1. SnGeSi4 (P3m1), -1.6% uniaxial strain along [0001]: GGA-PBEsol (remark: without LO-TO splitting) highest zone-center phonon 489 cm⁻¹
2. SrAgO2 (C2/m), uniaxially strained by +1.2% along [001]: r2SCAN+D3(BJ) (remark: without LO-TO splitting) highest zone-center phonon 516 cm⁻¹
3. ordered Mg0.75Hg0.25Se0.5Te0.5 (P3m1), lattice fixed to that of Cd3HgSe2Te2: r²SCAN (remark: without LO-TO splitting) highest zone-center phonon 282 cm⁻¹
4. BaAu2Te2 (P-3m1): rev-vdW-DF2 (remark: without LO-TO splitting) highest zone-center phonon 124 cm⁻¹